First-principles data

| crystal | space group | system | theory | remark | result |
|---|---|---|---|---|---|
| intermetallic Ti2RuRh | Fm-3m | (110) slab, 8.6 Å thick layer | PBEsol | - | density of states within about 0.2 eV of the Fermi level 0.691 states/eV per atom |
| intermetallic CrIr4 | I4/m | (001) slab, 9.4 Å thick layer | r2SCAN+rVV10 | - | density of states within about 0.2 eV of the Fermi level 0.946 states/eV per atom; spin polarisation near the Fermi level 18.53 %; largest spin moment on one atom 3.445 μB |
| intermetallic Pt2PdNi3 | P3m1 | (11-20) slab, 8.0 Å thick layer | WC | - | density of states within about 0.2 eV of the Fermi level 1.705 states/eV per atom; spin polarisation near the Fermi level -62.59 %; largest spin moment on one atom 0.954 μB |
| ZrTiSi4 (zirconium titanium silicide) | Pmma | (100) slab, 3.6 Å thick layer | r2SCAN+D3(BJ) | doubtful | density of states within about 0.2 eV of the Fermi level 0.459 states/eV per atom |
| HfZrC (hafnium zirconium carbide) | P3m1 | (11-20) slab, 8.2 Å thick layer | r²SCAN | - | density of states within about 0.2 eV of the Fermi level 0.811 states/eV per atom |
| MoB | I41/amd | (100) surface, 4.7 Å film | HSE12s | - | density of states within about 0.2 eV of the Fermi level 0.528 states/eV per atom |
| Fe2HfSi2 (iron hafnium silicide) | Pbcm | (010) slab, 13.9 Å thick layer | r²SCAN | doubtful | density of states within about 0.2 eV of the Fermi level 0.489 states/eV per atom; spin polarisation near the Fermi level -17.44 %; largest spin moment on one atom 1.961 μB |
| Pt2ZnGe2 (platinum zinc germanide) | P-3m1 | (0001) slab, 10.3 Å thick layer | HSE06 | - | density of states within about 0.2 eV of the Fermi level 0.179 states/eV per atom |
| intermetallic Zn3In | - | film with its surfaces parallel to the (001) planes, roughly 8 Å in thickness, outermost In sites occupied by Al | r²SCAN | - | density of states within about 0.2 eV of the Fermi level 0.289 states/eV per atom |
| Pd3Se4 (palladium selenide) | C2/m | (110) slab, 10.9 Å thick layer | HSE06 | - | density of states within about 0.2 eV of the Fermi level 0.268 states/eV per atom |
| Ni2AuSn2Sb2 (nickel gold tin antimonide) | R-3m | (10-11) slab, 7.3 Å thick layer | SG4 | - | density of states within about 0.2 eV of the Fermi level 0.470 states/eV per atom |
| intermetallic Ti3CuGa3 | C2/m | (100) slab, 9.8 Å thick layer | PBEsol | - | density of states within about 0.2 eV of the Fermi level 0.980 states/eV per atom |